Computed values

amorphous Ga-Zn oxide (Ga:Zn = 1:1), O atom (bonded to 1 Ga and 2 Zn; to 2 Ga and 1 Zn without the defect; 3.07 Å from the defect) at an O vacancy (charge 0; the missing O was bonded to 2 Ga and 1 Zn; nearest metals Ga at 1.5 Å, Ga at 1.7 Å, Ga at 3.5 Å, Ga at 3.6 Å and Zn at 3.6 Å) by HSE06 on r2SCAN geometries (remark: such values missed their lab check; a learned potential made the glass; includes a lasting rearrangement of the glass) => ¹⁷O NMR quadrupolar coupling parameter C_Q -3.66 MHz
gaseous IrCp(NCMe), name: (acetonitrile)(cyclopentadienyl)iridium by r2SCAN-D4//ωB97X-D3(BJ) (remark: not checked against measurements; the ion may have a lower form) => electron affinity (adiabatic) 0.61 eV
diamond-cubic germanium, complex formed by a substitutional arsenic dopant and a substitutional indium dopant, at the measured lattice, charge 0, atom: In with 3 Ge at 2.55 to 2.56 Å and 1 As at 2.62 Å, part of the defect by r2SCAN ΔSCF (remark: such values missed their lab check, which had only other elements; one k-point can split like atoms by about 0.3 eV) => In 3d core-level shift with respect to In_Ge in the -1 charge state 0.50 eV, initial-state component of the In 3d XPS chemical shift, referenced to indium substituting for germanium in the -1 charge state 0.45 eV, final-state component of the In 3d CLS (vs. In_Ge with q = -1) 0.05 eV
hexagonal germanium dioxide, complex formed by phosphorus incorporated on the germanium sublattice and yttrium incorporated on the germanium sublattice, charge 0, C1 symmetry, local vibrational mode: the 7th highest of 9, mostly of atoms other than the defect's P, in a phonon gap by r²SCAN (remark: its lab check passed, but had no case like this) => harmonic frequency ω 412 cm⁻¹
zinc blende gallium arsenide, complex formed by gallium on the arsenic site and sulfur incorporated on the arsenic sublattice, charge -1, Cs symmetry, atom: the defect's S, with 4 Ga as neighbours by HSE06 at r2SCAN's lattice => highest single-atom vibrational wavenumber in a 64-site cell with one k-point and all other atoms frozen 255 cm⁻¹
the gas-phase dissociation BMe2(CH2tBu) → BMe(CH2tBu) + CH3 by CCSD(T)//ωB97X-D3(BJ) (remark: not checked against measurements) => bond dissociation energy D_0 4.29 eV
alpha-cristobalite SiO2 (101) surface carrying 4.9 × 10¹⁴ single silanols/cm², band of the O-H stretch of weakly hydrogen-bonded OH bonded to Si (the higher in wavenumber of 2 such; 2 modes per cell) at the reacting site before the step O-SiMe3* + Al2Me6 → O-Al2Me5* + SiMe4 (earlier: SiMe3(NMe2) binds at O-H and loses NMe2 as HNMe2), 1.6 nm² cell by rev-vdW-DF2 (remark: not checked against measurements) => IR intensity per cell with the field normal to the surface 0.9 km/mol
amorphous Ga-Zn-O with Ga:Zn = 1:5, Zn atom (bonded to 4 O at 1.97 to 2.09 Å), defect-free, quenched sample 4 by r2SCAN with semicore states (remark: such values missed their lab check; a learned potential made the glass; the sign means little, as η is near 1) => ⁶⁷Zn quadrupole coupling constant (C_Q) -18.8 MHz
H GB diffusion in fcc Ir (along the Σ7 (321)[-111] symmetric tilt GB) by RPBE (remark: the same calculation in r2SCAN missed its lab check) => activation energy for migration of interstitial H along [-111] 0.21 eV, activation energy for migration of interstitial H along [1-45] 0.38 eV
cubic aluminum antimonide, silver in an interstitial position by DD-RSH-CAM (remark: a lower state may be missing; the guest may have taken a host atom's site; this method missed its lab check) => lowest thermodynamically stable charge state -1 e
hexagonal SiC (silicon carbide) (P6_3mc), niobium on the silicon sublattice at the Si core of a basal 30° Shockley partial, 4H polytype, Burgers vector 1/3⟨1-100⟩, line along ⟨11-20⟩, glide plane (0001), core structure: glide set, with its core atoms paired along the line, one defect per 12.3 Å of line by dielectric-dependent r2SCAN hybrid on r2SCAN geometries (remark: the same calculation in r2SCAN missed its lab check in Si) => defect–dislocation binding energy for q = +1, positive for attraction 0.78 eV
zinc blende gallium phosphide (F-43m), complex formed by oxygen incorporated on the phosphorus sublattice and a gallium vacancy defect, charge 0, spin 1, about C3v symmetry, nucleus: Ga with 4 P at 2.36 to 2.39 Å, 2.36 Å from the atom with the most spin, mean of 6 alike by DD-PBE0 on HSE06 geometries (remark: the isotropic part lacks core polarization) => ⁶⁹Ga isotropic hyperfine coupling -6.16 MHz, axial hyperfine coupling constant b of ⁶⁹Ga (with A∥ = a + 2b) 3.34 MHz
aqueous cleavage of the Si-O bond of Si((CH2)3NH2)(OH)2-OSiH3 (a cluster model of a low-k film or a silane's monolayer) by acid hydrolysis with H3O⁺, 3 further explicit waters, etchant at 1 mol/L, associative path by ωB97M-V/C-PCM//B3LYP-D4 (remark: this method missed its lab check; a structure keeps a stray imaginary mode) => relative Gibbs energy of TS1 (Si-O formation, 25 °C, separated reactants taken as zero) 14.3 kJ mol⁻¹
reactant complex of the gas-phase abstraction Ru(PhEt)(chd) + F → Ru(cyclo[CH2CHCHCHCHCH])(PhEt) + HF, doublet; PhEt: ethylbenzene, chd: 1,3-cyclohexadiene by PW6B95-D3(BJ)//ωB97X-D3(BJ) (remark: not checked against measurements) => enthalpy minus the summed enthalpies of the isolated reactants, all at 298 K -241.0 kJ mol⁻¹
diamond cubic silicon (Fd-3m), complex formed by a substitutional gold dopant and chromium in an interstitial position, charge -1, spin 2, about Cs symmetry by r2SCAN on HSE06 geometries (remark: sensitive to the k-mesh) => total spin-up minus spin-down population of the Au atoms -0.10 electrons, total spin-up minus spin-down population of the Cr atoms 3.45 electrons, total spin-up minus spin-down population of the Si atoms 0.65 electrons
gas-phase silylation Sc(Me-amd)3 + SiH4 → Sc(Me-amd)2(SiH3) + HMe-amd, HMe-amd: N,N'-dimethylacetamidine, Me-amd: N,N'-dimethylacetamidinate by PW6B95-D3(BJ)//ωB97X-D3(BJ) (remark: not checked against measurements; the saddle lies below the separated products) => ΔH‡ (298 K, singlet path, vs. separated reactants) 90.3 kJ mol⁻¹
HfO2 (Pca21), interstitial O next to interstitial O, charge 0, at a 3-fold site of O, C1 symmetry by r²SCAN => shortest O–O bond length at the defect 1.457 Å, O–O distance, 2nd shortest at the defect 1.461 Å, total magnetic moment (spin contribution) 0 μB
ordered Hf0.5Zr0.5O2 (P2_1), cobalt in an interstitial position, an ordered alloy by HSE (remark: a lower state may be missing; less sure for a partly filled d or f shell; the host's gap may be too narrow; this method missed its lab check) => (+3/+2) triple donor level above the valence band 1.62 eV, (+3/+2) triple donor level below the conduction band 4.12 eV, (+2/+1) double donor level above the valence band 2.84 eV, (+2/+1) double donor level below the conduction band 2.90 eV, (+1/0) donor level above the valence band 4.33 eV, (+1/0) donor level below the conduction band 1.41 eV
4H-SiC(1-100) with an overlayer of SiO2, O atom (bonded to 1 C at 1.56 Å and 2 Si at 1.71 to 1.76 Å; 1.8 Å from the defect's centre; 0.8 Å into the amorphous SiO2 from the interface) at a Si dangling bond (backed by three C) (charge +1; 0.6 Å into the 4H-SiC from the interface) in a stack by r2SCAN ΔSCF on HSE06 geometries (remark: atoms' shifts narrowly missed their lab check; one small model of the interface) => O 1s BE shift vs. the same atom without the defect 2.43 eV
Al-terminated θ-CuAl2(001)/O-terminated α-quartz SiO2(0001) coincidence interface with Ni on the Al site, substituting for Al 1.8 Å from the interface plane, one solute atom per 1.08 nm², matched at 3:5 surface cells, rotated by 15°, SiO2 strained by 3.5% and -0.4% by r²SCAN (remark: not checked against measurements; an idealized interface, with no sites tried inside the SiO2; the partner has distorted; may depend strongly on the coverage; the solute relaxes over 1 Å off that site) => segregation energy relative to a substitutional site in bulk CuAl2 (negative = favorable segregation) -0.83 eV
rutile tin dioxide, iridium incorporated on the tin sublattice, charge +1, spin 1, about D2h symmetry, nucleus: Sn with 6 O at 2.05 to 2.09 Å, 3.21 Å from the atom with the most spin, mean of 2 alike by DD-PBE0 on HSE06 geometries (remark: the isotropic part lacks core polarization) => isotropic component of the tin-119 hyperfine tensor 61.4 MHz, anisotropic ¹¹⁹Sn hyperfine coupling constant b (A∥ = a + 2b) 0.73 MHz
single Mo_Al defect in the first atomic layer of RuAl(110) (Al/Ru termination) by rev-vdW-DF2 => vertical offset of Mo above the highest atoms of the clean substrate -0.05 Å, off-centre displacement of the molybdenum atom 0.05 Å, distance between Mo and the closest Ru atom 2.53 Å, distance between Mo and the closest Al atom 2.98 Å, Bader effective charge of Mo 0.60 e, largest shift in a host atom's position 0.10 Å
an extra Fe atom in amorphous Al2O3, charge +1, Fermi level at mid-gap, mean over cells' lowest sites by r2SCAN+rVV10 on r2SCAN geometries (remark: not checked against measurements; a learned potential made the glass) => solution energy referenced to bulk Fe 1.79 eV, dissolution energy with respect to a free Fe atom -3.10 eV
hydrogen abstraction from HCOOH* by hfac* yielding HCOO* and Hhfac* on the (100) face of rhodium, Hhfac: hexafluoroacetylacetone (enol), hfac: hexafluoroacetylacetonate by rev-vdW-DF2 (remark: this method missed its lab check; a lower minimum lies just before the saddle; the top lies below the separated reactants or products) => E_act vs. separately adsorbed reactants -0.13 eV